First-principles data

Calculations on an In atom (bonded to 5 O at 2.05 to 2.32 Å) in amorphous In-Ga-O with In:Ga = 1:2 (defect-free, quenched sample 5) with HSE06 on r2SCAN geometries (remark: such values missed their lab check, which had only other elements; a learned potential made the glass) yield a quadrupole coupling C_Q of ¹¹⁵In of -302 MHz. With r2SCAN ΔSCF on HSE06+D3(BJ) geometries, we obtain for an O atom (bonded to 2 Hf at 1.92 to 1.96 Å with an angle of 137°; 4.7 Å from the defect's centre; 6.5 Å into the amorphous HfO2 from the other interface) at an O vacancy (charge 0; 5.1 Å into the amorphous HfO2 from the interface) in a stack of amorphous HfO2 on monolayer MoS2 (remark: atoms' shifts narrowly missed their lab check; one small model of the interface) a core-level O 1s binding-energy shift (relative to the same atom without the defect) of -0.01 eV. With HSE, we obtain for Ga_i point defect near the interface of a-HfO2 on a-InGaZn4O7 (4.0 Å into the amorphous InGaZn4O7 from interface 2, bonded to 5 O at charge +3, Fermi level at the VBM of amorphous InGaZn4O7, against α-Ga) (remark: one site in one model; includes a wider rearrangement of the stack; not converged with the cell's size; a hybrid's energy for a metal is a doubtful reference; not checked against measurements) a formation energy (charge +3) of -8.66 eV. With DD-r2SCAN, we obtain for a Te atom occupying an As lattice site paired with an As vacancy in zinc-blende gallium(III) arsenide (net spin 0 μB at charge +2 and 1 μB at charge +1) (remark: one charge is never the lowest (negative U); such values missed their lab check) a vertical emission energy if radiative (electron capture at charge +2) of 0.26 eV, a vertical photoionization energy (electron release from charge +1) of 1.19 eV, a vertical emission energy if radiative (hole capture at charge +1) of 0.16 eV and a vertical photoionization energy (hole release from charge +2) of 1.09 eV. With GGA-PBEsol, we obtain for the band of the O-H stretch of OH bonded to Si (one mode per cell) at the reacting site before the step O-SiMe3* + Si2Cl6 → O-Si(SiCl3)Cl2* + SiMe3Cl (earlier: SiMe3(NMe2) binds at O-H and loses NMe2 as HNMe2; SiCl3 = trichlorosilyl) on α-cristobalite SiO2(101) with a single-silanol density of 4.9 nm⁻² (1.6 nm² cell) (remark: such values missed their lab check in r2SCAN+rVV10) a harmonic wavenumber of 3651 cm-1. With LAK + Landauer transport, we obtain for the Ru-decorated Σ5 (210)[001] symmetric tilt grain boundary in bcc W (substituting for W, 1.11 solute atoms per nm²) (remark: the same calculation in r2SCAN missed its lab check on pure metals' clean boundaries; may not be converged) a specific resistance added to the clean boundary's of 0.010 fΩ m², a specific resistance of 1.60 fΩ m², a mean electron reflection probability of 54.5 % and a Landauer conductance per area of 0.3399 ×10¹⁵ S/m². Calculations on Co on a lattice site in α-germanium (neutral, 1 unpaired electron, 1e20 defects/cm³) with PBEsol (partly with r2SCAN force constants) + T-matrix and Boltzmann transport (remark: the same calculation in r2SCAN missed its lab check; leaves out scattering by the defect's spin or reorientation; from a small supercell, whose images affect the defect strongly; the host's gap nearly or wholly closes in this functional; sensitive to a small gap between the defect's levels) yield a lattice thermal conductivity at 300 K (with only the defect's mass change) of 49.4 W/(m K) and a lattice thermal conductivity at 300 K (with only the defect's force-constant change) of 29.4 W/(m K). With DD-PBE0 on HSE06 geometries, we obtain for a Be atom occupying an Al lattice site paired with a S atom occupying a N lattice site in wurtzite aluminum nitride (charge +1, spin 1/2, about Cs symmetry, nucleus: N with 3 Al at 1.90 Å, with the most spin) an isotropic ¹⁴N hyperfine coupling a of 21.8 MHz, an axial ¹⁴N hyperfine coupling b (A∥ = a + 2b) of 34.8 MHz, a quadrupole coupling eQVzz/h of ¹⁴N of 5.66 MHz and a net spin on the atom (in its Voronoi cell) of 0.750 electrons. Calculations on the reaction Ru(CO)4* → Ru(CO)3* + CO* on Al-terminated RuAl(100) precovered with 5.6 CH3 per nm² (1.07 nm² cell) with harmonic transition-state theory on optB88-vdW//rev-vdW-DF2 (remark: the same calculation in rev-vdW-DF2 missed its lab check on clean surfaces' barriers; the layer rearranges into a higher form than its reference, and a lower one may exist; may be too fast, as any rise to the separated fragments isn't counted) yield a log10 of the forward rate constant in s⁻¹ (200 °C) of 11.4, a log10 of the forward rate constant in s⁻¹ (300 °C) of 11.7, a log10 of the forward rate constant in s⁻¹ (400 °C) of 11.8 and a log10 of the reaction probability per collision from the gas (300 °C, if the layer doesn't block it) of 0.0. Calculations on an N atom (in Cl5H5HfN3Si2; bonded to H, Si and Hf) of the adsorbed product of the step Hf-N-H* + Si2Cl6 → Hf-N-Si(SiCl3)Cl2* + HCl (earlier: HfCl4 binds at N-H and loses Cl as HCl, then NH3 replaces the grafted group's Cl with NH2, releasing HCl (three times); SiCl3 = trichlorosilyl) on β-Si3N4(0001) slab terminated by 6.0 NH2 and 6.0 NH per square nanometer of surface (coverage 0.67 per nm²) with PBEsol ΔSCF on r2SCAN+rVV10 geometries (remark: its lab check passed, but had no case like this; the product may have lower forms) yield a core-level N 1s binding energy (from the vacuum level of the adsorbate-free surface, calibrated to one measured line) of 400.31 eV and a core-level N 1s binding-energy shift (relative to the substrate's own line) of -0.24 eV. With harmonic transition-state theory on r2SCAN+rVV10//rev-vdW-DF2, we obtain for the AlH(CH3)2* → AlH(CH3)* + CH3* step on a mixed Al/Sc-terminated Al3Sc(111) slab carrying 3.0 co-adsorbed Cp per nm² (2.03 nm² cell) (remark: the same calculation in rev-vdW-DF2 missed its lab check on clean surfaces' barriers; the surface itself rearranges; may include a further rebuilding of the surface) a log10 of the forward rate constant in s⁻¹ (200 °C) of 4.5, a log10 of the forward rate constant in s⁻¹ (300 °C) of 5.8, a log10 of the forward rate constant in s⁻¹ (400 °C) of 6.7, a log10 of the backward rate constant in s⁻¹ (300 °C, per site at unit coverages) of 3.7 and a log10 of the reaction probability per collision from the gas (300 °C, if the layer doesn't block it) of -1.1. With ωB97M(2) with measured sublimation enthalpies and rev-vdW-DF2's formation energy of the solid, we obtain for the reaction 2 Ni(acac)2(g) + 7 Al(CH3)3(g) → Ni2Al3(s) + 4 Al(acac)(CH3)2(g) + 13/4 C2H4(g) + 13/2 CH4(g) (acac: acetylacetonate) (remark: the same calculation in ωB97M-V missed its lab check) a reaction enthalpy at 298 K of -11.86 eV. With DD-r2SCAN, we obtain for a F atom occupying an O lattice site paired with an Y atom occupying a La lattice site in A-lanthanum(III) oxide (in its lowest form at each charge) (remark: not checked against measurements) a lowest principal value of the elastic dipole (positive if it expands the crystal) (charge +1, Fermi level at the valence band top) of -4.5 eV, a middle principal value of the elastic dipole (positive if it expands the crystal) (charge +1, Fermi level at the valence band top) of -3.6 eV and a highest principal value of the elastic dipole (positive if it expands the crystal) (charge +1, Fermi level at the valence band top) of -2.7 eV. With transition-state theory with Eckart tunneling on ωB97M-V//ωB97X-D3(BJ), we obtain for the gas-phase protolysis Ir(EtCp)(CO)2 + N2H4 → Ir(NH2NH)(CO)2 + EtCpH (EtCpH: 1-ethylcyclopentadiene) (remark: this method missed its lab check on rates) a log10 of the reaction probability per collision (100 °C, high-pressure limit) of -21.7, a log10 of the reaction probability per collision (200 °C, high-pressure limit) of -18.4, a log10 of the reaction probability per collision (300 °C, high-pressure limit) of -16.1 and a log10 of the reaction probability per collision (400 °C, high-pressure limit) of -14.5. Calculations on the reaction Na-O + HF → Na-F + H-O of one molecule with one Na-O bond in amorphous-phase Na2Si2O5 (at one 2.24 Å bond picked as typical, with the attacked Na bonded to 5 O, and the leaving O to 1 Si and 4 Na at angles of 96°, 99°, 101° and 170° to the bond) with PBE0-D3(BJ) on r2SCAN+rVV10 geometries (remark: a learned potential made the glass) yield a calculated gap of the cell at Γ (before the molecule comes) of 6.00 eV. With GGA-PBEsol, we obtain for intergranular diffusion of O along the Σ5 (210)[001] symmetrical tilt boundary in fcc Cu (remark: the same calculation in r2SCAN missed its lab check) an activation energy including any defect formation (along [001]) of 0.36 eV, an activation energy including any defect formation (along [1-20]) of 0.68 eV, an activation energy in the easiest direction minus the bulk's of -0.21 eV and an activation energy in the easiest direction minus the bulk's, plus the segregation energy of -1.39 eV. With DD-r2SCAN + one-dimensional multiphonon theory with HSE06 coupling, we obtain for a Ga atom occupying a Hf lattice site paired with an O vacancy in ordered Hf0.5Zr0.5O2 (#7) (on the O site with 2 Hf + 1 Zr neighbours at a mean 2.11 Å, net spin 1 μB at charge -2 and 0 μB at charge -3) (remark: it has rearranged away from the named sites; such values missed their lab check badly, and real capture can be far faster) a direct multiphonon capture cross-section at 300 K (electron capture at charge -2) of 4.1e-19 cm². With r²SCAN, we obtain for an extra W atom in amorphous Si4O5N2 (charge 0, mean over cells) (remark: not checked against measurements; a learned potential made the glass; an electronic state is unsure) a barrier to migrate 10 Å from its lowest site of 4.14 eV. Calculations on the reaction Rh(acac)(cod)* → Rh(acac)* + cod* on Rh(211) precovered with 7.3 CO per nm² (1.78 nm² cell, acac: acetylacetonate, cod: 1,5-cyclooctadiene) with r2SCAN+rVV10//rev-vdW-DF2 (remark: the same calculation in rev-vdW-DF2 missed its lab check on clean surfaces' barriers; the clean surface was searched harder than the layer; DFT didn't follow the whole path; the slab's lower magnetic state isn't used; it binds differently on the clean surface) yield an energy of the transition state less that on the clean surface, both relative to the gas of 3.63 eV. With rev-vdW-DF2, we obtain for an ordered monolayer of the alcohol C10H5F17O (R-OH → RO* + H*, R = 1H,1H,2H,2H-perfluorodecyl, H* on a surface anion) on bare β-Ga2O3(010) (remark: this kind of calculation missed its lab check; at one density or more, includes a rearrangement of the surface) a packing density with the lowest energy per molecule (out of 1.46 and 2.91) of 1.46 molecules/nm². Calculations on the gas-phase ion-pair formation e⁻ + MnCp(CO)2(OH2) → MnCp(CO)2⁻ + H2O⁺ + e⁻ with PBE0-D3(BJ)//ωB97X-D3(BJ) (remark: not checked against measurements; the double hybrid and the other functionals disagree) yield a thermochemical threshold energy at 0 K of 11.50 eV. Calculations on cleavage on the (10-10) plane of ZnS (P63mc) (wurtzite structure, cut between atomic planes 2.20 Å apart, with Zn and S outermost on both sides) with r²SCAN yield a traction (at a rigid opening of 0.15 Å) of 8.07 GPa, a traction (at a rigid opening of 0.3 Å) of 12.0 GPa, a traction (at a rigid opening of 0.45 Å) of 12.9 GPa, a traction (at a rigid opening of 0.6 Å) of 12.5 GPa, a traction (at a rigid opening of 0.8 Å) of 11.2 GPa and a traction (at a rigid opening of 1.05 Å) of 8.69 GPa. With r2SCAN ΔSCF on r2SCAN+rVV10 geometries, we obtain for an F atom (in F5Ta; bonded to Ta, and to Si of the surface) of reacted TaF5 (turned into ClF5Ta (with Cl from the slab, on Si)) on Cl/Si(100)-(2×1) (1 ML, one Cl per dimer atom) (coverage 0.85 per nm²) (remark: not checked against measurements; other products may be lower) a core-level F 1s binding-energy shift (relative to F bonded to Ta in gaseous TaF5, a mean over 5 such atoms) of -0.91 eV, an initial-state part of the F 1s shift (relative to F bonded to Ta in gaseous TaF5, a mean over 5 such atoms) of 1.01 eV and a final-state (screening) part of the F 1s shift (relative to F bonded to Ta in gaseous TaF5, a mean over 5 such atoms) of -1.92 eV. With r2SCAN-D4//ωB97X-D3(BJ), we obtain for the pre-reactive complex for the protonolysis reaction CoCl2 + CH3OH → Co(CH3O)Cl + HCl in the gas phase (quartet) (remark: not checked against measurements) an enthalpy at 298 K relative to the separated reactants of -86.1 kJ/mol.